Task: estimate the r²SCAN+rVV10 result for C14H13N3O3 in Cc.
Answer: mean net atomic charge of C from Bader analysis 0.34 e, mean net atomic charge of H from Bader analysis 0.14 e, mean net atomic charge of O from Bader analysis -1.21 e and mean net atomic charge of N from Bader analysis -1.00 e

Q: What does r²SCAN give for Au₄SnSb₂ in C2/c?
A: The mean net atomic charge of Au from Bader analysis is -0.40 e, the mean net atomic charge of Sn from Bader analysis is 0.79 e and the mean net atomic charge of Sb from Bader analysis is 0.40 e.

Q: What does r²SCAN give for Hf₂MoC₃ in P3̄m1?
A: The mean net atomic charge of Hf from Bader analysis is 2.06 e, the mean net atomic charge of Mo from Bader analysis is 1.48 e and the mean net atomic charge of C from Bader analysis is -1.87 e.

Task: estimate the r²SCAN result for Hf₂RuZn in P4/mmm.
Answer: mean net atomic charge of Hf from Bader analysis 1.43 e, mean net atomic charge of Ru from Bader analysis -1.93 e and mean net atomic charge of Zn from Bader analysis -0.94 e